{"compound": "KNaCa2B2O6", "space_group": "P-6m2, #187", "method": "a learned potential, harmonic, on a structure that the potential relaxed and DFT didn't", "lowest optical phonon at Γ (negative if imaginary) by a learned potential [cm⁻¹]": -126, "highest phonon at Γ without the LO shift by a learned potential [cm⁻¹]": 1242, "lowest phonon among the waves that double the cell (negative if imaginary) by a learned potential [cm⁻¹]": -124, "most imaginary phonon (negative, or 0 if there is none) by a learned potential [cm⁻¹]": -126, "top of the phonon spectrum by a learned potential [cm⁻¹]": 1381}
{"compound": "Cs3K2AuSb2", "space_group": "P63/mmc, #194", "method": "r²SCAN+rVV10", "density [g/cm³]": 4.34, "cohesive energy [eV/atom]": 2.26}